Calculated properties

Compound & Symmetry & System & Functional & Remark & Formation energy [eV/atom] & measured \\
\hline
LiZnCl3 & #12 & - & vdW-DF-cx & - & -1.53 & - \\
Co3B & #121 & - & PET-OMat-S (machine-learned potential) & - & -0.17 & - \\
BaZrO3 & #74 & - & WC & doubtful: it includes the strain energy of another functional's geometry & -3.39 & BaZrO3 (Pm-3m): formation enthalpy -3.6886 eV/atom (298 K) \\
La5Ir2Zn5 & #12 & - & r2SCAN+D3(BJ)-ATM & - & -0.47 & - \\
CaCuIn & #189 & - & DFT (PBEsol) & - & -0.30 & - \\
Sr2AlGeAs & #11 & - & optB86b-vdW & doubtful: it includes the strain energy of another functional's geometry & -0.74 & - \\
Mg2ZrRh & #99 & - & r2SCAN+rVV10 & doubtful: it includes the strain energy of another functional's geometry & -0.37 & - \\
SrCa5Zn6 & #65 & - & BEEF-vdW & doubtful: it includes the strain energy of another functional's geometry & -0.25 & - \\
In2Sb4Se4Te5 & #8 & - & r2SCAN+D3(BJ)-ATM & - & -0.28 & - \\
La4Sn3PbO4 & #107 & - & DFT (PBEsol) & - & -2.23 & - \\
FeNb2O6 & #12 & - & r2SCAN+rVV10 & - & -2.57 & - \\
La2Fe2P2N & #12 & - & DFT (PBEsol) & - & -1.17 & - \\
VPt4 & #87 & - & WC & doubtful: it includes the strain energy of another functional's geometry & -0.38 & - \\
PbCd2Sn2Te5 & #8 & - & DFT (r2SCAN) & - & -0.36 & - \\
Ba2Sb3AsP2 & #1 & - & PET-OMAD-S (machine-learned potential) & - & -0.53 & - \\
Ga5Sb3Se3 & #25 & - & DFT (LDA) & doubtful: it includes the strain energy of another functional's geometry & -0.27 & - \\
Au3Zn5Cu3 & #8 & - & hybrid DFT (HSE06) & - & -0.20 & - \\
Mg2SbAsTe4Br2 & #8 & - & MACE-MPA-0 (machine-learned potential) & - & -0.65 & - \\
Cd4ZnSeTe4 & #119 & - & PET-MAD-S 1.6+D3(BJ) (machine-learned potential) & - & -0.58 & - \\
Pd5PtAl2 & #139 & - & r2SCAN+rVV10 & doubtful: it includes the strain energy of another functional's geometry & -0.63 & - \\
MgZn4Se4Te & Cm & - & PET-OMAD-S (machine-learned potential) & - & -0.71 & - \\
Pd5BiSe2 & #139 & - & DFT (LDA) & doubtful: it includes the strain energy of another functional's geometry & -0.25 & - \\
Cs2WOBr3Cl2 & Fmm2 & - & DFT (r2SCAN) & - & -1.70 & - \\
Ta4Nb4Co & #139 & - & hybrid DFT (HSE06) & - & 0.07 & - \\
AgCu2Al4 & #166 & - & PET-OMAD-S (machine-learned potential) & - & -0.01 & - \\
Ba2Mg4AgAuSi2 & #38 & - & hybrid DFT (HSE06) & doubtful: it includes the strain energy of another functional's geometry & -0.40 & - \\
AlGaSe3 & #9 & - & PBEsol+D3(BJ) & doubtful: it includes the strain energy of another functional's geometry & -0.58 & - \\
NbSe2Br2 & #12 & 2D sheet, number of layers: 1 & r2SCAN+D3(BJ) & - & -0.94 & - \\
Sr3ZnTa2O9 & #164 & - & DFT (r2SCAN) & - & -3.13 & - \\
VRh & #10 & - & PET-OMat-S (machine-learned potential) & - & -0.38 & - \\
Sc2SbSe & Pmmn & - & DFT (PBEsol) & - & -1.32 & - \\
LuScS2Br2 & #25 & - & MACE-MPA-0+D3(BJ) (machine-learned potential) & - & -2.14 & - \\